First-principles data

At the DFT-PBEsol level, ordered In$_{0.25}$Al$_{0.75}$N (space group No. 160) (+3.6% biaxial strain in the (0001) plane) shows a volume per atom of 12.3 Å³ per atom. According to r²SCAN+D4, Ba4SeTe3 (space group Pmmm) (-2.4% biaxial strain in the (001) plane) has a volume per atom of 40.5 Å³ per atom. At the DFT-r2SCAN level, MgZn$_5$S$_5$Se (space group No. 156) shows a volume per atom of 20.6 Å³ per atom. At the DFT-r2SCAN level, Ni$_5$Sn (space group No. 12) shows a volume per atom of 11.8 Å³ per atom. At the DFT-r2SCAN level, chalcopyrite-type zinc silicon diphosphide shows a volume per atom of 18.9 Å³ per atom. At the PET-MAD-S 1.6 (machine-learned potential) level, Ta2Al3 (space group P4/m) shows a volume per atom of 16.1 Å³ per atom. According to r²SCAN+D3(BJ)-ATM, Ti$_2$CuAl$_3$ (space group No. 6) has a volume per atom of 15.1 Å³ per atom. According to rMS-RPBEl, TaW$_2$Ru (space group No. 216) has a volume per atom of 15.7 Å³ per atom.